First-principles data

r2SCAN, of the electrons alone, at long wavelengths run on PbF2 (P63mc) finished: index of refraction (n) = 1.823, refractive index anisotropy (Δn) = 0.033 [observed: PbF2 (phase not stated): refractive index 1.78]
r2SCAN, of the electrons alone, at long wavelengths run on CoAlV2O8 (Cm, #8) finished: index of refraction (n) = 2.624, refractive index anisotropy (Δn) = 0.442
r2SCAN, of the electrons alone, at long wavelengths run on YBiF6 (Amm2, #38) finished: index of refraction (n) = 1.734, refractive index anisotropy (Δn) = 0.076
r2SCAN, of the electrons alone, at long wavelengths run on TiPN3 (Cc, #9) finished: index of refraction (n) = 2.512, refractive index anisotropy (Δn) = 0.368
r2SCAN, of the electrons alone, at long wavelengths run on TlCuZrSe3 (Cmcm, #63) finished: index of refraction (n) = 3.389, refractive index anisotropy (Δn) = 0.606
r2SCAN, of the electrons alone, at long wavelengths run on Rb2W4O13 (Pbcm) finished: index of refraction (n) = 2.106, refractive index anisotropy (Δn) = 0.181
r2SCAN, of the electrons alone, at long wavelengths run on KNO3 (R3m) finished: index of refraction (n) = 1.473, refractive index anisotropy (Δn) = 0.200 [observed: KNO3 (Pnma): refractive index 1.335 (at 589 nm, lower of two listed indices); KNO3 (niter, Pnma): size of the birefringence 0.172 (single crystal, at 589 nm)]
PBEsol, of the electrons alone, at long wavelengths run on CsTiF5 (P4/mmm, #123) finished: index of refraction (n) = 1.519, refractive index anisotropy (Δn) = 0.002
r2SCAN, of the electrons alone, at long wavelengths run on CsV3O6(TeO3)2 (P6_3, #173) finished: index of refraction (n) = 2.140, refractive index anisotropy (Δn) = 0.184
r2SCAN, of the electrons alone, at long wavelengths run on β-indium(III) selenide (R-3m, #166) finished: index of refraction (n) = 3.023, refractive index anisotropy (Δn) = 0.320
r2SCAN, of the electrons alone, at long wavelengths run on NaYTiO4 (Pnma, #62) finished: index of refraction (n) = 2.107, refractive index anisotropy (Δn) = 0.179
r2SCAN, of the electrons alone, at long wavelengths run on CsBaSb (Pnma, #62) finished: index of refraction (n) = 2.523, refractive index anisotropy (Δn) = 0.055
r2SCAN, of the electrons alone, at long wavelengths run on magnesium metagermanate (Pna2_1, #33) finished: index of refraction (n) = 1.930, refractive index anisotropy (Δn) = 0.014 [observed: MgGeO3 (phase not stated): refractive index 1.755 (at 589 nm, middle principal value)]
r2SCAN, of the electrons alone, at long wavelengths run on sodium bismuth sulfide (R-3m, #166) finished: index of refraction (n) = 2.760, refractive index anisotropy (Δn) = 0.742
r2SCAN, of the electrons alone, at long wavelengths run on Sm3TaO7 (Ama2, #40) finished: index of refraction (n) = 2.083, refractive index anisotropy (Δn) = 0.034
r2SCAN, of the electrons alone, at long wavelengths run on Cu2ZnSiTe4 (Pmn2_1, #31) finished: index of refraction (n) = 3.194, refractive index anisotropy (Δn) = 0.109
r2SCAN, of the electrons alone, at long wavelengths run on RbTl2Cr3O12 (C2/m) finished: index of refraction (n) = 1.951, refractive index anisotropy (Δn) = 0.223
r2SCAN, of the electrons alone, at long wavelengths run on NaMg4(AsO4)3 (I-42d, #122) finished: index of refraction (n) = 1.707, refractive index anisotropy (Δn) = 0.041
r2SCAN, of the electrons alone run on ordered ZnTe0.25S0.75 (P-43m, #215) finished: index of refraction (n) = 2.466, refractive index anisotropy (Δn) = 0.000
r2SCAN, of the electrons alone, at long wavelengths run on La2ZnNiO6 (R-3) finished: index of refraction (n) = 2.849, refractive index anisotropy (Δn) = 0.030
r2SCAN, of the electrons alone, at long wavelengths run on LiZnAs (P4/nmm) finished: index of refraction (n) = 3.194, refractive index anisotropy (Δn) = 0.473
r2SCAN, of the electrons alone, at long wavelengths run on Ac3CuGeO7 (P6_3, #173) finished: index of refraction (n) = 2.063, refractive index anisotropy (Δn) = 0.049
r2SCAN, of the electrons alone, at long wavelengths run on PaBO4 (I41/amd) finished: index of refraction (n) = 2.247, refractive index anisotropy (Δn) = 0.004
r2SCAN, of the electrons alone, at long wavelengths run on AgPbMgF7 (Pnma, #62) finished: index of refraction (n) = 1.681, refractive index anisotropy (Δn) = 0.475